Calculations on a 3-atom Ni cluster on monolayer MoTe2 (lowest form found, unreacted with the surface) with r2SCAN+rVV10 (remark: this method missed its lab check; an atom lies within the surface; rests on an intact structure that is metastable against reacting with the surface; the flat form isn't level) yield an energy per atom relative to the bulk metal of 1.11 eV and a binding energy per atom against free atoms (positive if bound) of 3.74 eV. With r2SCAN+rVV10, we obtain for I/TiN(100) with 1.4 I atoms nm⁻² adsorbed on the originally clean surface (surface unit cell of 0.71 nm²) a work function of 4.57 eV and a change in work function from the unmodified surface of 1.77 eV. With DFT-HSE06, we obtain for missing O atom near the interface of amorphous Al2O3 with amorphous SiO2 (at a depth of 5.2 Å in amorphous Al2O3 from interface 1) (remark: one site in one model; a metastable level; the glass itself may hold the carrier; a nearby site is lower; a lower state of another sort isn't counted; includes a wider rearrangement of the stack; a lower structure may be missing; this method missed its lab check) a transition level above valence band of amorphous Al2O3 (+2/+1) of 4.70 eV. Calculations on AlN:Sr,Ti (4.17 and 4.17 cat%, respectively), layered hexagonal structure with the layers fixed flat (zero external stress, random alloy modelled by one Al44Sr2Ti2N48 SQS) with r2SCAN+rVV10 (remark: not checked against measurements) yield an energy relative to the wurtzite phase of 237.0 meV per formula unit. With transition-state theory on r2SCAN+rVV10, we obtain for the reaction CoCp(CO)2 → Co(C5H5)(CO)* + CO (neutral ligand's displacement) on (0001) surface of β-Si3N4 covered by 6.0 NH2 and 6.0 NH per nm² (surface cell area 1.50 nm²) (remark: not checked against measurements; a spin crossing wasn't calculated; its electronic state is in doubt) a log10 of the rate of crossing the barrier in s⁻¹ (from the gas at 1 Torr, per free site, 100 °C) of -11.9, a log10 of the rate of crossing the barrier in s⁻¹ (from the gas at 1 Torr, per free site, 200 °C) of -9.3, a log10 of the rate of crossing the barrier in s⁻¹ (from the gas at 1 Torr, per free site, 300 °C) of -7.6, a log10 of the rate of crossing the barrier in s⁻¹ (from the gas at 1 Torr, per free site, 400 °C) of -6.3, a log10 of the rate constant of crossing the barrier in s⁻¹ (from the adsorbed state, 100 °C) of -6.4 and a log10 of the rate constant of crossing the barrier in s⁻¹ (from the adsorbed state, 200 °C) of -2.4. With HISS, we obtain for Mg_In defect near the interface between amorphous HfO2 and the amorphous In3GaZn2O8 beneath it (1.1 Å from interface 2 in a-In3GaZn2O8, coordinated by 6 O) (remark: one site in one model; shallow levels aren't counted) a stable charge with the Fermi level at the VBM of amorphous In3GaZn2O8 of 1 e and a stable charge with the Fermi level at the CBM of amorphous In3GaZn2O8 of -1 e. Calculations on CH3OH(ads) → CH2OH(ads) + H(ads) on Mo(110) at a N(CH3)2 precoverage of 4.5 nm⁻² (1.12 nm² surface supercell) with optB88-vdW//rev-vdW-DF2 (remark: the same calculation in rev-vdW-DF2 missed its lab check on clean surfaces' barriers; the layer rearranges into a higher form than its reference, and a lower one may exist; it binds differently on the clean surface) yield an energy of the transition state less that on the clean surface, both relative to the gas of 0.45 eV. Calculations on acid hydrolysis by H3O⁺ of the Si–H bond of the silicon model cluster Si(SiH3)2F–H in water (3 additional explicit water molecules, 1 M etchant, associative mechanism) with B3LYP-D4/C-PCM (remark: this method missed its lab check; probably too high, as the hydronium must stay beside the bond) yield a Gibbs energy rise at 25 °C (between the two points that set ωB97M-V's barrier) of 113.3 kJ/mol. Calculations on P trapped at a vacancy of Co in CoAl [Pm-3m] (P next to 8 Al and 6 Co, including the vacancy's formation, P taken from P2 gas, removed Co referred to the pure element) with RPBE on rescaled r2SCAN geometries (remark: not checked against measurements; run without spin, though r2SCAN would give the crystal moments) yield a solution energy (without zero-point energy) of 1.74 eV and a solution energy (with zero-point energy from r2SCAN) of 1.77 eV. Calculations on the oxidation reaction of Ge(OH)3-SiH3 (cluster representation of SiGe) at its Ge–Si bond with the aqueous H2O2/F⁻ system (3 additional explicit water molecules, 1 M preassociated etchant, stepwise oxidation) with LC-ωPBE-D3(BJ)/SMD//B3LYP-D4 (remark: this method missed its lab check) yield a Gibbs energy of the third intermediate relative to the separated reactants (with the bond broken and nothing in its place, 25 °C) of -10.4 kJ/mol, a Gibbs energy of the fourth transition state relative to the separated reactants (Si-F breaks, 25 °C) of 47.2 kJ/mol, a Gibbs energy of the fourth intermediate relative to the separated reactants (with the bond broken and nothing in its place, 25 °C) of 15.4 kJ/mol, a Gibbs energy of the fifth transition state relative to the separated reactants (Ge-O forms, O-O breaks and H transfer, 25 °C) of 91.1 kJ/mol and a Gibbs energy of the product complex relative to the separated reactants (25 °C) of -443.1 kJ/mol. With r2SCAN+rVV10, we obtain for hydroxylated MgO(111) with 13.1 bridging OH/nm², plus 6.6 adsorbed HCl/nm² (surface unit cell of 0.92 nm²) (remark: a rebuilt layer, which a real surface needn't reach) a mean Bader charge before the modification (lifted surface Mg bonded to 2 Cl of the added atoms) of 1.75 e, a mean Bader charge after the modification (lifted surface Mg bonded to 2 Cl of the added atoms) of 1.75 e, a mean length of the intact back bonds to O before the modification (lifted surface Mg bonded to 2 Cl of the added atoms) of 2.015 Å and a mean length of the intact back bonds to O after the modification (lifted surface Mg bonded to 2 Cl of the added atoms) of 1.986 Å. Calculations on an O atom (bonded to 2 Si at 1.64 to 1.66 Å with an angle of 161°; 2.6 Å from the defect's centre; 2.9 Å into the amorphous SiO2 from the interface) at an O vacancy (charge 0; 2.2 Å into the amorphous SiO2 from the interface) in a stack of film of SiO2 on (001) Si0.75Ge0.25 fully strained to Si with r2SCAN ΔSCF on HSE06 geometries (remark: atoms' shifts narrowly missed their lab check; one small model of the interface; the alloy is an ordered stand-in) yield a core-level O 1s binding-energy shift (relative to the same atom without the defect) of -0.32 eV. Calculations on the gas-phase reaction MoOCl2F2 + HF → MoOClF3 + HCl with CCSD(T)//ωB97X-D3(BJ) (remark: the same calculation in ωB97M-V missed its lab check on activation energies; its basis overbinds saddles with such heavy atoms, so the barrier is probably too low) yield an activation enthalpy at 298 K (from separated reactants, singlet path) of 23.5 kJ/mol. Calculations on the reaction Si-C + HBr → Si-Br + H-C of one molecule with one Si-C bond in silicon oxycarbide (amorphous, 9 at% C, 0 at% H, model formula Si42C10O64) (at one 1.97 Å bond picked for a low product, with the attacked Si bonded to 3 O and 1 C, and the leaving C to 4 Si at angles of 100°, 110° and 111° to the bond, with the molecule beside it, before it reacts) with r2SCAN+rVV10 (remark: the glass is a bond-switching model) yield a Bader charge of the attacked Si of 3.12 e, a Bader charge of the leaving C of -2.72 e, a Bader charge of the molecule's Br of -0.17 e and a Bader charge of the transferred H of 0.18 e. Calculations on R3m InGaZnO4 with 11.1% of the In atoms replaced by Re (1.4×10²¹ cm⁻³) (Ga and Zn on separate crystal planes, periodically arranged neutral dopants, cell fixed to the undoped r2SCAN one, spin-orbit interaction omitted) with HSE06 on r2SCAN geometries (remark: not checked against measurements) yield a band velocity relative to the undoped band's (corrected for the array's band folding, at the Fermi surface) of 0.95, a spectral weight kept by the unfolded band (at the Fermi surface) of 92 %, a share of the band on Re (at the Fermi surface) of 5.5 % and a share of the band on the replaced atom before doping (at the Fermi surface) of 2.9 %. Calculations on cubic nickel disilicide [Fm-3m] with DFT-r2SCAN yield a bulk modulus of 161 GPa. With r2SCAN+rVV10//rev-vdW-DF2, we obtain for an adlayer of EtCp on Al-terminated NiAl(100) (1.49 nm² surface supercell) (remark: not checked against measurements; a forced packing, past saturation) a mean formation energy per adsorbate (5.4 per nm², against CH4(g) and H2(g)) of 7.60 eV. Calculations on gaseous GeH3F (name: fluorogermane) with binary-encounter-Bethe (BEB) theory on G0W0 levels//ωB97X-D3(BJ) (remark: not checked against measurements) yield a total electron-impact ionization cross section at 15 eV of 0.314 Å², a total electron-impact ionization cross section at 20 eV of 1.45 Å², a total electron-impact ionization cross section at 30 eV of 3.28 Å², a total electron-impact ionization cross section at 50 eV of 4.82 Å², a total electron-impact ionization cross section at 70 eV of 5.25 Å² and a total electron-impact ionization cross section at 100 eV of 5.23 Å². With r2SCAN+rVV10//rev-vdW-DF2, we obtain for the dissociation of adsorbed CH3CH2I into C2H5* and I* on Rh(111) bearing 1.3 hexafluoroacetylacetonate per nm² (1.57 nm² cell, hfac: hexafluoroacetylacetonate) (remark: the same calculation in rev-vdW-DF2 missed its lab check on clean surfaces' barriers; the slab's lower magnetic state isn't used; the clean surface's cell may differ in width; further bonds break past the saddle) an energy of the transition state less that on the clean surface, both relative to the gas of -0.31 eV. With PBEsol on HSE06 geometries, we obtain for Sr at the Ga position (Sr_Ga) in β-gallium(III) oxide [C2/m] (charge +2, spin 3/2, on the Ga site with 6 O at a mean 2.00 Å, about Cs symmetry, nucleus: Ga with 4 O at 1.83 to 1.92 Å, 4.67 Å from the atom with the most spin, mean of 2 alike) (remark: a lower, rearranged state exists; a state with opposed spins is lower; the ground state is unsure) a net spin on the atom (in its Voronoi cell) of -0.002 electrons. Calculations on the gas-phase reaction Sn(OH)Cl3 + H2O → Sn(OH)2Cl2 + HCl with transition-state theory with Eckart tunneling on ωB97M-V//ωB97X-D3(BJ) (remark: this method missed its lab check on rates) yield a log10 of the reaction probability per collision (100 °C, high-pressure limit) of -12.0, a log10 of the reaction probability per collision (200 °C, high-pressure limit) of -10.5, a log10 of the reaction probability per collision (300 °C, high-pressure limit) of -9.5 and a log10 of the reaction probability per collision (400 °C, high-pressure limit) of -8.8. With r2SCAN+rVV10, we obtain for the band of the rock of CH3 bonded to Si (the highest in wavenumber of 3 such; 3 modes per cell) at the reacting site before the step O-SiMe3* + BCl3 → O-BCl2* + SiMe3Cl (earlier: SiMe3(NMe2) binds at O-H and loses NMe2 as HNMe2) on (101) surface of α-cristobalite SiO2 with 4.9 Q³ silanols/nm² (1.6 nm² supercell) (remark: such values missed their lab check in r2SCAN+rVV10) a harmonic wavenumber (intensity-weighted mean) of 857 cm-1 and a harmonic wavenumber with D in place of H of 752 cm-1. Calculations on a free-standing HfO2 slab (parent phase: tetragonal P42/nmc, orientation: (101), cation layers: 6) (indexed on a 3.6 × 3.6 × 5.2 Å cell, with 2 H2O taken up on each face, doped with 1 Ti for Hf per 45 Å² cell, dopants in the second cation layer at the face with the lower vacuum level before doping) with r2SCAN+rVV10 (remark: not checked against measurements; the doped film is only metastable; sensitive to the arrangement of H; the k-mesh can miss a band edge) yield an ionisation energy (face with the higher vacuum level before doping) of 6.93 eV, an ionisation energy (face with the lower vacuum level before doping) of 6.37 eV, an electron affinity (face with the higher vacuum level before doping) of 3.90 eV, an electron affinity (face with the lower vacuum level before doping) of 3.35 eV and a calculated band gap (counting any surface states) of 3.02 eV. With LAK on r2SCAN geometries, we obtain for an O atom (bonded to 1 In and 2 Ga; 3.69 Å from the defect) at interstitial H (charge +1; as a hydroxyl; nearest metals Zn at 2.4 Å, Zn at 2.4 Å, In at 2.7 Å, In at 2.9 Å and Ga at 3.0 Å) in amorphous 3:1:1 indium-gallium-zinc oxide (remark: such values missed their lab check; a learned potential made the glass) a quadrupole coupling C_Q of ¹⁷O of 5.13 MHz.